DFT results

Crystal	Space group	Theory	Result
Sc3Fe2RhGe3	Amm2	DFT-r2SCAN	g(E_F) 0.42 per eV per atom
AuCuMgSc	F4̄3m, no. 216	DFT-r2SCAN	DOS at E_F with SOC 0.52 per eV per atom
Pd₃PtY₄	Pm, no. 6	DFT-r2SCAN	4d orbital population per Y atom (occupied states) 1.9; Y 4d-band center vs. E_F (occupied states) -2.37 eV; 4d orbital population per Pd atom (occupied states) 9.3; Pd 4d-band center vs. E_F (occupied states) -3.40 eV; 5d orbital population per Pt atom (occupied states) 9.0; Pt 5d-band center vs. E_F (occupied states) -3.55 eV
dibenzotetrathiafulvalene	P1̄, no. 2	r2SCAN+rVV10	ΔE_f 0.10 eV atom⁻¹
C₁₂H₈MnN₆O₅	P1̄, no. 2	r2SCAN+rVV10	max. atomic-sphere spin moment m_s 4.15 Bohr magnetons
AcCsF₆Rb₂	C2/m, no. 12	DFT-r2SCAN	ΔE_f -3.48 eV atom⁻¹
GeNb₉Pt₄	I4/mcm, no. 140	DFT-r2SCAN	mean Bader effective charge Q_B of Nb 0.77 e; mean Bader effective charge Q_B of Pt -1.46 e; mean Bader effective charge Q_B of Ge -1.15 e
CaCoCmO₄	I4mm, no. 107	r2SCAN+U shifted to the HSE06 gap	computed E_onset − E_g 0.33 eV; energy at which direct absorption first reaches 10 per micrometre 3.47 eV; linear absorption coefficient (direct transitions, 589 nm) 0.00 per μm; theoretical maximum power conversion efficiency of a 0.5 μm thick solar cell from direct absorption 5.3 %
GeSbSr₄	C2/c, no. 15	DFT-r2SCAN	DOS at E_F with SOC 0.19 per eV per atom
CMoTa	P3m1, no. 156	DFT-r2SCAN	DOS at E_F with SOC 0.34 per eV per atom
PbPuS₄Tl₂	P2/m, no. 10	r2SCAN+rVV10	magnitude of the Pu spin magnetic moment with spin-orbit coupling 3.89 Bohr magnetons
O₆Sr₂VY	C2/m, no. 12	r2SCAN+SOC	spin splitting ΔE_VB 0.00 meV; spin-splitting parameter α of the valence band 0.00 eV Å; conduction band spin-splitting energy 0.00 meV; conduction-band spin-splitting coefficient α 0.00 eV Å
Ba₃Ga₄Rh₂	C2/m, no. 12	DFT-r2SCAN	worst-axis ρ_0λ 44.5 ×10⁻¹⁶ Ω m²
LaMgSr₂	P4mm, no. 99	DFT-r2SCAN	K_0 18 GPa
O₄RhRu	I4₁md, no. 109	DFT-r2SCAN	ΔE_f -1.10 eV atom⁻¹
NbTi₂Zn₃	P4/mmm, no. 123	DFT-r2SCAN	3d orbital population per Ti atom (occupied states) 3.2; Ti 3d-band center vs. E_F (occupied states) -1.47 eV; 4d orbital population per Nb atom (occupied states) 4.7; Nb 4d-band center vs. E_F (occupied states) -1.93 eV; 3d orbital population per Zn atom (occupied states) 9.9; Zn 3d-band center vs. E_F (occupied states) -7.24 eV
CaLa2InN	P4/mmm	r2SCAN+rVV10	imaginary part of the interband dielectric function at 0.5 eV 28; imaginary part of the interband dielectric function at 0.75 eV 18; imaginary part of the interband dielectric function at 1 eV 15; imaginary part of the interband dielectric function at 1.25 eV 15; imaginary part of the interband dielectric function at 1.5 eV 17; imaginary part of the interband dielectric function at 2 eV 17
antimony trisulfide	C2/m, no. 12	r2SCAN+rVV10	hole eff. mass (18° from ab-plane normal) 1.1 mₑ; hole effective mass along the b axis 1.5 mₑ; hole mass 18° off the a-axis 5.4 mₑ
UO2(H2AsO4)2·H2O	C2/c	r2SCAN+rVV10	energy separation between the two lowest conduction bands 0.00 eV; m_h* 7.7 mₑ; valence band DOS mass 7.8 mₑ; hole effective density of states (Nv) at 300 K 5.5e+20 cm⁻³; E(VB) − E(VB−1) 0.05 eV
SnSrTe₃	Pnma, no. 62	r2SCAN+rVV10	g(E_F) 0.28 per eV per atom
Br₅In₄Tl	Immm, no. 71	r2SCAN+rVV10	hole effective mass along the b axis 0.30 mₑ; hole effective mass along a 0.34 mₑ; hole effective mass along [001] 0.48 mₑ
GaInMg₂Sr	I4mm, no. 107	DFT-r2SCAN	Sr-4d N(E_F) per eV per Sr atom 0.45; In-5s N(E_F) per eV per In atom 0.035; In-5p N(E_F) per eV per In atom 0.77; Ga-4s N(E_F) per eV per Ga atom 0.038; Ga-4p N(E_F) per eV per Ga atom 0.78
Al₄Au₃La₂Sb	P4̄m2, no. 115	DFT-r2SCAN	La-5d N(E_F) per eV per La atom 0.61; La-4f N(E_F) per eV per La atom 0.10; Au-5d N(E_F) per eV per Au atom 0.074; Al-3p N(E_F) per eV per Al atom 0.27; Sb-5s N(E_F) per eV per Sb atom 0.059; Sb-5p N(E_F) per eV per Sb atom 0.21
Sr4NiO6	R-3c	r2SCAN+U	K_0 102 GPa